[r2SCAN meta-GGA] amorphous In-Zn-O with In:Zn = 5:1, O atom (bonded to 3 In; 3.26 Å from the defect) at an O vacancy holding one H (charge +1; as H on metal; the missing O was bonded to 3 In; nearest metals In at 2.0 Å, In at 2.3 Å, In at 2.3 Å, Zn at 3.0 Å and In at 3.4 Å) (remark: such values missed their lab check; a learned potential made the glass): ¹⁷O NMR quadrupolar coupling parameter C_Q = 4.64 MHz, electric field gradient asymmetry parameter = 0.50
[LAK on r²SCAN geometries] amorphous Ga-Zn-O with Ga:Zn = 2:1, O atom (bonded to 2 Ga and 1 Zn; 3.51 Å from the defect) at an O vacancy (charge +2; the missing O was bonded to 3 Ga; nearest metals Ga at 2.5 Å, Ga at 3.3 Å, Zn at 3.3 Å, Zn at 3.4 Å and Ga at 3.5 Å) (remark: such values missed their lab check; a learned potential made the glass; includes a lasting rearrangement of the glass): ¹⁷O NMR quadrupolar coupling parameter C_Q = 5.53 MHz
[r2SCAN meta-GGA] amorphous In-Ga-Zn-O (In:Ga:Zn = 5:1:6), O atom (neighbours In at 2.06 Å (which has 6 O), In at 2.08 Å (5 O), In at 2.14 Å (6 O); 3.62 Å from the defect) at an O vacancy (charge 0; the missing O was bonded to 4 Zn; nearest metals Zn at 1.5 Å, Zn at 1.6 Å, Zn at 1.7 Å, Zn at 2.9 Å and Zn at 3.2 Å) (remark: such values missed their lab check; a learned potential made the glass): ¹⁷O NMR quadrupolar coupling parameter C_Q = 4.16 MHz, electric field gradient asymmetry parameter = 0.47
[LAK on r²SCAN geometries] amorphous In-Ga-O with In:Ga = 1:2, O atom (bonded to 4 In; 3.81 Å from the defect) at interstitial H (charge -1; as a hydroxyl; nearest metals Ga at 2.3 Å, In at 2.5 Å, In at 2.5 Å, In at 2.8 Å and Ga at 3.1 Å) (remark: such values missed their lab check; a learned potential made the glass; metals trap two of the electrons, and in HSE06 such forms are almost never as stable as charge +1; includes a lasting rearrangement of the glass): ¹⁷O NMR quadrupolar coupling parameter C_Q = -2.66 MHz
[r2SCAN meta-GGA] amorphous Ga2O3, O atom (bonded to 3 Ga; 1.94 Å from the defect) at interstitial H (charge +1; as a hydroxyl; nearest metals Ga at 2.5 Å, Ga at 2.5 Å, Ga at 2.8 Å, Ga at 2.9 Å and Ga at 3.2 Å) (remark: such values missed their lab check; a learned potential made the glass; includes a lasting rearrangement of the glass): ¹⁷O NMR quadrupolar coupling parameter C_Q = 4.61 MHz, electric field gradient asymmetry parameter = 0.33
[HSE06 on r²SCAN geometries] amorphous Ga-Zn-O with Ga:Zn = 1:1, O atom (bonded to 2 Ga and 1 Zn at 1.84 to 1.92 Å), pristine structure from quench run 8 (remark: such values missed their lab check; a learned potential made the glass): ¹⁷O NMR quadrupolar coupling parameter C_Q = 5.94 MHz
[HSE06 on r²SCAN geometries] amorphous In-Ga-Zn-O (In:Ga:Zn = 3:2:1), O atom (neighbours Ga at 1.81 Å (which has 4 O), Ga at 1.88 Å (5 O), In at 2.10 Å (6 O); 3.45 Å from the defect) at an O vacancy holding one H (charge +1; as H on metal; the missing O was bonded to 3 In and 1 Ga; nearest metals In at 2.1 Å, In at 2.3 Å, In at 2.3 Å, Ga at 2.4 Å and Ga at 3.7 Å) (remark: such values missed their lab check; a learned potential made the glass; the sign means little, as η is near 1): ¹⁷O NMR quadrupolar coupling parameter C_Q = 4.09 MHz, electric field gradient asymmetry parameter = 0.86
[HSE06 on r²SCAN geometries] amorphous In-Zn oxide (In:Zn = 1:5), O atom (bonded to 4 Zn; 2.59 Å from the defect) at interstitial H (charge -1; as H on metal; nearest metals Zn at 1.7 Å, Zn at 1.8 Å, Zn at 2.2 Å, Zn at 2.7 Å and Zn at 2.7 Å) (remark: such values missed their lab check; a learned potential made the glass; usually not the lowest form at this charge): ¹⁷O NMR quadrupolar coupling parameter C_Q = 2.14 MHz
[r2SCAN meta-GGA] amorphous In-Ga-Zn-O (In:Ga:Zn = 10:1:1), O atom (bonded to 4 In; 2.68 Å from the defect) at an O vacancy with one H 3.1 Å away (charge -1; as H on metal; the missing O was bonded to 4 In; the metals nearest to the vacant site are In at 1.7 Å, In at 1.9 Å, In at 2.2 Å, In at 3.1 Å and In at 3.7 Å) (remark: such values missed their lab check; a learned potential made the glass; it may ionize in a larger cell; metals trap two of the electrons, and in HSE06 such forms are almost never as stable as charge +1): ¹⁷O NMR quadrupolar coupling parameter C_Q = 1.48 MHz, electric field gradient asymmetry parameter = 0.54
[r2SCAN meta-GGA] amorphous In-Ga-Zn oxide (In:Ga:Zn = 1:4:1), O atom (bonded to 3 Ga at 1.84 to 2.04 Å), defect-free, quenched sample 3 (remark: such values missed their lab check; a learned potential made the glass): ¹⁷O NMR quadrupolar coupling parameter C_Q = 4.49 MHz, electric field gradient asymmetry parameter = 0.33
[HSE06 on r²SCAN geometries] amorphous In-Ga-Zn-O (In:Ga:Zn = 2:3:1), O atom (bonded to 3 Ga at 1.84 to 1.98 Å), pristine structure from quench run 5 (remark: such values missed their lab check; a learned potential made the glass): ¹⁷O NMR quadrupolar coupling parameter C_Q = 6.13 MHz
[HSE06 on r²SCAN geometries] amorphous In-Ga-O with In:Ga = 2:1, O atom (bonded to 2 In and 1 Ga; 3.09 Å from the defect) at an O vacancy (charge +2; the missing O was bonded to 3 Ga; nearest metals Ga at 2.2 Å, Ga at 2.5 Å, Ga at 2.6 Å, Ga at 2.8 Å and Ga at 3.1 Å) (remark: such values missed their lab check; a learned potential made the glass; the structure isn't a minimum in HSE06): ¹⁷O NMR quadrupolar coupling parameter C_Q = 5.67 MHz
[r2SCAN meta-GGA] amorphous In-Ga-Zn-O (In:Ga:Zn = 1:2:1), O atom (bonded to 1 In, 1 Ga and 1 Zn; 3.60 Å from the defect) at interstitial H (charge -1; as a hydroxyl; nearest metals In at 2.7 Å, In at 2.9 Å, Ga at 3.1 Å, Ga at 3.2 Å and In at 3.2 Å) (remark: such values missed their lab check; a learned potential made the glass; metals trap two of the electrons, and in HSE06 such forms are almost never as stable as charge +1; includes a lasting rearrangement of the glass): ¹⁷O NMR quadrupolar coupling parameter C_Q = 5.41 MHz, electric field gradient asymmetry parameter = 0.16
[LAK on r²SCAN geometries] amorphous Ga-Zn-O with Ga:Zn = 5:1, O atom (bonded to 2 Ga and 1 Zn; 2.59 Å from the defect) at interstitial H (charge -1; as H on metal; nearest metals Ga at 1.6 Å, Ga at 2.3 Å, Ga at 2.8 Å, Ga at 2.9 Å and Zn at 3.0 Å) (remark: such values missed their lab check; a learned potential made the glass; usually not the lowest form at this charge): ¹⁷O NMR quadrupolar coupling parameter C_Q = 5.11 MHz
[LAK on r²SCAN geometries] amorphous In-Zn-O with In:Zn = 1:1, O atom (bonded to 2 In and 1 Zn; 3.29 Å from the defect) at interstitial H (charge -1; as H on metal; nearest metals In at 1.8 Å, In at 2.7 Å, Zn at 2.9 Å, In at 2.9 Å and Zn at 3.5 Å) (remark: such values missed their lab check; a learned potential made the glass; the structure isn't a minimum in HSE06; usually not the lowest form at this charge): ¹⁷O NMR quadrupolar coupling parameter C_Q = 4.91 MHz
[HSE06 on r²SCAN geometries] amorphous In-Zn oxide (In:Zn = 1:3), O atom (bonded to 1 In and 3 Zn; 3.55 Å from the defect) at an O vacancy (charge +2; the missing O was bonded to 1 In and 3 Zn; nearest metals Zn at 2.1 Å, Zn at 2.1 Å, In at 2.5 Å, Zn at 2.8 Å and In at 3.3 Å) (remark: such values missed their lab check; a learned potential made the glass): ¹⁷O NMR quadrupolar coupling parameter C_Q = -1.18 MHz
[HSE06 on r²SCAN geometries] amorphous In-Ga-O with In:Ga = 1:1, O atom (bonded to 3 In and 1 Ga; 3.07 Å from the defect) at an O vacancy (charge 0; the missing O was bonded to 3 In and 1 Ga; nearest metals In at 1.7 Å, Ga at 1.8 Å, In at 2.2 Å, In at 2.6 Å and Ga at 3.0 Å) (remark: such values missed their lab check; a learned potential made the glass): ¹⁷O NMR quadrupolar coupling parameter C_Q = 3.70 MHz
[HSE06 on r²SCAN geometries] amorphous In-Ga-Zn oxide (In:Ga:Zn = 2:1:3), O atom (bonded to 1 In, 1 Ga and 2 Zn at 1.89 to 2.18 Å), defect-free, quenched sample 4 (remark: such values missed their lab check; a learned potential made the glass): ¹⁷O NMR quadrupolar coupling parameter C_Q = -2.85 MHz
[HSE06 on r²SCAN geometries] amorphous In-Ga-Zn-O (In:Ga:Zn = 3:1:2), O atom (neighbours Zn at 1.98 Å (which has 5 O), In at 2.06 Å (5 O), In at 2.18 Å (5 O); 3.78 Å from the defect) at an O vacancy with one H 4.4 Å away (charge -1; as H on metal; the missing O was bonded to 3 In; the metals nearest to the vacant site are In at 1.5 Å, In at 2.2 Å, Ga at 2.5 Å, In at 2.7 Å and In at 3.5 Å) (remark: such values missed their lab check; a learned potential made the glass; it may ionize in a larger cell; metals trap two of the electrons, and in HSE06 such forms are almost never as stable as charge +1; includes a lasting rearrangement of the glass): ¹⁷O NMR quadrupolar coupling parameter C_Q = 5.57 MHz, electric field gradient asymmetry parameter = 0.53
[LAK on r²SCAN geometries] amorphous In-Ga-Zn oxide (In:Ga:Zn = 4:1:1), O atom (bonded to 4 In; 3.57 Å from the defect) at an O vacancy (charge 0; the missing O was bonded to 3 In; nearest metals In at 1.5 Å, In at 2.3 Å, In at 2.8 Å, In at 3.8 Å and In at 3.9 Å) (remark: such values missed their lab check; a learned potential made the glass; includes a lasting rearrangement of the glass): ¹⁷O NMR quadrupolar coupling parameter C_Q = -1.49 MHz
[LAK on r²SCAN geometries] amorphous In-Ga-Zn-O (In:Ga:Zn = 1:3:6), O atom (bonded to 4 Zn; 3.69 Å from the defect) at an O vacancy (charge 0; the missing O was bonded to 1 Ga and 3 Zn; nearest metals Zn at 1.5 Å, Ga at 1.6 Å, Zn at 2.0 Å, Zn at 2.7 Å and Zn at 3.5 Å) (remark: such values missed their lab check; a learned potential made the glass): ¹⁷O NMR quadrupolar coupling parameter C_Q = 1.96 MHz
[r2SCAN meta-GGA] amorphous In-Ga-O with In:Ga = 1:5, O atom (bonded to 2 In and 2 Ga at 1.83 to 2.27 Å), pristine structure from quench run 5 (remark: such values missed their lab check; a learned potential made the glass): ¹⁷O NMR quadrupolar coupling parameter C_Q = -2.89 MHz, electric field gradient asymmetry parameter = 0.21
[HSE06 on r²SCAN geometries] amorphous In-Ga-Zn-O (In:Ga:Zn = 3:1:1), O atom (bonded to 2 In and 2 Zn; 3.68 Å from the defect) at interstitial H (charge +1; as a hydroxyl; nearest metals Zn at 2.3 Å, In at 2.6 Å, In at 2.6 Å, In at 2.6 Å and In at 3.0 Å) (remark: such values missed their lab check; a learned potential made the glass; the structure isn't a minimum in HSE06; includes a lasting rearrangement of the glass): ¹⁷O NMR quadrupolar coupling parameter C_Q = 2.46 MHz
[r2SCAN meta-GGA] amorphous In-Ga-Zn-O (In:Ga:Zn = 2:1:1), O atom (bonded to 2 In and 1 Zn at 1.96 to 2.10 Å), pristine structure from quench run 8 (remark: such values missed their lab check; a learned potential made the glass): ¹⁷O NMR quadrupolar coupling parameter C_Q = 5.78 MHz, electric field gradient asymmetry parameter = 0.39
[LAK on r²SCAN geometries] amorphous In-Zn-O with In:Zn = 2:1, O atom (bonded to 3 In; 2.51 Å from the defect) at an O vacancy (charge +2; the missing O was bonded to 4 In and 1 Zn; nearest metals In at 2.3 Å, In at 2.3 Å, Zn at 2.4 Å, In at 2.4 Å and In at 2.5 Å) (remark: such values missed their lab check; a learned potential made the glass): ¹⁷O NMR quadrupolar coupling parameter C_Q = 4.71 MHz
[LAK on r²SCAN geometries] amorphous In-Ga oxide (In:Ga = 3:1), O atom (bonded to 1 In and 2 Ga; 2.93 Å from the defect) at interstitial H (charge +1; as a hydroxyl; nearest metals Ga at 2.5 Å, In at 2.5 Å, Ga at 2.7 Å, In at 2.7 Å and Ga at 3.0 Å) (remark: such values missed their lab check; a learned potential made the glass; includes a lasting rearrangement of the glass): ¹⁷O NMR quadrupolar coupling parameter C_Q = 3.91 MHz
[HSE06 on r²SCAN geometries] amorphous In-Zn-O with In:Zn = 1:2, O atom (bonded to 1 In and 3 Zn; 3.26 Å from the defect) at an O vacancy (charge +2; the missing O was bonded to 2 In and 2 Zn; nearest metals In at 2.4 Å, In at 2.4 Å, Zn at 2.5 Å, Zn at 2.5 Å and Zn at 2.8 Å) (remark: such values missed their lab check; a learned potential made the glass; includes a lasting rearrangement of the glass): ¹⁷O NMR quadrupolar coupling parameter C_Q = 2.91 MHz
[HSE06 on r²SCAN geometries] a-InGaZnO4 (cooling rate 3 K/ps), O atom (bonded to 2 In and 2 Ga at 1.88 to 2.35 Å), pristine structure from quench run 6 (remark: such values missed their lab check; a learned potential made the glass): ¹⁷O NMR quadrupolar coupling parameter C_Q = 2.67 MHz
[HSE06 on r²SCAN geometries] amorphous Ga-Zn oxide (Ga:Zn = 1:5), O atom (bonded to 1 Ga and 2 Zn; 2.87 Å from the defect) at an O vacancy holding one H (charge -1; as H on metal; the missing O was bonded to 1 Ga and 3 Zn; nearest metals Zn at 1.6 Å, Zn at 2.2 Å, Zn at 2.2 Å, Ga at 2.3 Å and Zn at 3.3 Å) (remark: such values missed their lab check; a learned potential made the glass; it may ionize in a larger cell; metals trap two of the electrons, and in HSE06 such forms are almost never as stable as charge +1): ¹⁷O NMR quadrupolar coupling parameter C_Q = 4.99 MHz
[HSE06 on r²SCAN geometries] amorphous Ga-Zn-O with Ga:Zn = 1:2, O atom (bonded to 1 Ga and 2 Zn; 3.58 Å from the defect) at an O vacancy (charge 0; the missing O was bonded to 4 Zn; nearest metals Zn at 1.5 Å, Zn at 1.6 Å, Zn at 1.9 Å, Zn at 2.2 Å and Zn at 3.1 Å) (remark: such values missed their lab check; a learned potential made the glass): ¹⁷O NMR quadrupolar coupling parameter C_Q = 5.24 MHz